Crystal	System	Theory	Remark	Mean polar displacement of Mg along a [Å]	Mean polar displacement of Mg along b [Å]	Mean polar displacement of Mg along c [Å]	Ionic polarization from formal charges [μC/cm²]
rock-salt MgO with 2 Y for Mg and 1 Mg vacancy in 16 formula units	lowest arrangement found, stress-free, space group C2, pseudocubic axes a ≤ b ≤ c	LDA	not checked against measurements; includes local shifts around the defects	0.000	0.008	0.008	0.5
rocksalt MgO with 1 Al_Mg and 1 N_O per 16 f.u.	lowest-energy configuration found, zero stress, space group I4mm, pseudocubic axes with a ≤ b ≤ c	r²SCAN+rVV10	not checked against measurements; includes local shifts around the defects	0.008	0.000	0.000	0.6